Simulation summary

Zr3Ti3GaSb2 [P-62m], neutral Sb interstitial, 27-atom cell, from the pure elements by r²SCAN -> formation energy 3.43 eV
MgCdSSe [P3m1] by HSE -> volume 25.9 Å³/atom
cubic NiO [#225], Au(Ni) center, 6.25% Au-doped by HSE (remark: not the ground state) -> calculated widest gap near the Fermi level 1.113 eV, calculated gap between filled and empty levels 0.000 eV, net spin moment of the cell 29 μB, largest spin moment on one atom 1.748 μB [experiment: undoped NiO (rock salt, Fm-3m): band gap 3.7 eV]
VW2CN2 [P-6m2], Zr substituting for W, 1 in 8 by r²SCAN -> density of states within about 0.4 eV of the Fermi level 0.214 states/eV per atom
2H delafossite AgAlO2, S(O) center, 6.25% S-doped by r²SCAN -> lattice constant a 2.909 Å, lattice constant c 12.51 Å, mean distance from the doped site to its 4 nearest neighbours 2.253 Å, change in volume per atom 4.186 %
trigonal Cd5HgS4Se2 [#156], neutral V(Cd) center (site 4 of 5), calculated in a cell of 36 atoms by DFT-LDA (remark: doubtful: the moment doesn't fit the electron count, so bands are partly filled on this k-mesh) -> calculated gap between filled and empty levels 0.000 eV
monoclinic La3NPBi [#11], (001) facet, thickness t = 9.3 Å by HSE -> calculated smallest direct gap 0.178 eV
orthorhombic LiH2SeI [#51], neutral Li(i) center, 40-atom supercell, referenced to the pure elements by r2SCAN+D3(BJ) (remark: doubtful: it includes the strain energy of another functional's geometry) -> formation energy -0.55 eV
Zr4V2C3N3 [P3m1], Mo substituting for V (next to 6 N), 1 in 6 by r²SCAN -> lattice constant a 3.229 Å, lattice constant c 15.32 Å, mean distance from the doped site to its 6 nearest neighbours 2.215 Å, change in volume per atom 0.564 %
monoclinic In3GaSeS3 [#6], Pb(In) center (next to 1 In and 3 S), 1-in-12 replacement by GGA-PBEsol (remark: doubtful: it relaxed to a cell whose proportions differ from the given one's by over 8%) -> net spin moment of the cell 0.260 μB, largest spin moment on one atom 0.038 μB
trigonal Mg2Cd4Se5Te [#156], Al(Mg) center (next to 3 Se and 1 Te), 1-in-8 replacement by r²SCAN -> calculated widest gap near the Fermi level 0.855 eV, calculated gap between filled and empty levels 0.000 eV
GdRu2B2 [Fddd], (001) surface, 7.3 Å film by GGA-PBEsol -> surface energy 2.39 J/m2
monoclinic PtPd6Au2 [#12], neutral V(Au) center, calculated in a cell of 36 atoms by r²SCAN -> mean outward shift of the defect site's first shell of neighbours -0.055 Å, largest shift of a host atom 0.109 Å
B11 TiAu [P4/nmm] by HSE -> density of states within about 0.4 eV of the Fermi level 0.388 states/eV per atom
rhombohedral GaAl6N3P4 [#160], neutral P(N) center (next to 3 Al and 1 Ga), calculated in a cell of 42 atoms by r²SCAN -> mean outward shift of the defect site's first shell of neighbours 0.293 Å, largest shift of a host atom 0.333 Å
tetragonal Ti3NbFe2 [#123], (110) facet, thickness t = 8.3 Å by DFT-LDA -> density of states within about 0.2 eV of the Fermi level 0.924 states/eV per atom
trigonal B3P2Sb [#156], neutral V(B) center (site 5 of 6), calculated in a cell of 48 atoms by r²SCAN (remark: doubtful: the moment doesn't fit the electron count, so bands are partly filled on this k-mesh) -> net spin moment of the cell 1.375 μB, largest spin moment on one atom 0.213 μB
Hf3Se [Cmcm], Sn substituting for Hf (15-fold site), 1 in 18 by TM -> density of states within about 0.4 eV of the Fermi level 0.653 states/eV per atom
orthorhombic Sc3GaN4 [#47], Si(N) center (site 4 of 5), 12.5% Si-doped by r²SCAN -> calculated gap between filled and empty levels 0.000 eV
monoclinic La4SeS3O4 [#8] by GGA-PBEsol (remark: doubtful) -> hole mass (harmonic mean over directions) 0.810 m_e
Sc2Mn2O7 [Fd-3m], Re substituting for Mn, 1 in 8 by GAM -> net spin moment of the cell 24 μB, largest spin moment on one atom 3.151 μB
orthorhombic Ag2SnSSe2 [#36], (010) facet, thickness t = 3.6 Å by r²SCAN -> surface energy 0.27 J/m2
tetragonal ScZrTaO6 [#102], (100) facet, thickness t = 4.8 Å by WC -> electron affinity 3.63 eV
triclinic Li2MnF5 [#2], O(F) center (next to 2 Li and 2 Mn), 1-in-20 replacement by r²SCAN -> net spin moment of the cell 1 μB, largest spin moment on one atom 3.425 μB
AgInGa2 [P4/mmm] by HSE -> density of states within about 0.4 eV of the Fermi level 0.324 states/eV per atom
rhombohedral KNa2ScI6 [#146], neutral V(I) center (site 2 of 2), calculated in a cell of 30 atoms by r²SCAN -> net spin moment of the cell 1 μB, largest spin moment on one atom 0.619 μB
triclinic H4MnPO5F [#2], Fe(Mn) center, 1-in-4 replacement by r2SCAN+rVV10 -> net spin moment of the cell 19 μB, largest spin moment on one atom 4.426 μB
monoclinic FePdSb4 [#14], (010) facet, thickness t = 12.7 Å by TM (remark: doubtful: the cells may differ in a second way, such as a distortion that only some of them made, so their differences needn't come from the stated change) -> density of states within about 0.2 eV of the Fermi level 0.443 states/eV per atom
orthorhombic In2AlP3 [#36], (110) facet, thickness t = 4.0 Å by HSE -> electron affinity 3.19 eV
Yb2OS2 [P21/c], (010) surface, 10.0 Å film by GGA-PBEsol (remark: 4f levels left out) -> electron affinity 3.52 eV
cubic Cs2LiYI6 [#225], neutral V(Y) center, calculated in a cell of 40 atoms by DSH -> calculated widest gap near the Fermi level 4.033 eV
AlB2-type ScB2 [#191], Sr(Sc) center, 25% Sr-doped by DFT-LDA -> density of states within about 0.4 eV of the Fermi level 0.368 states/eV per atom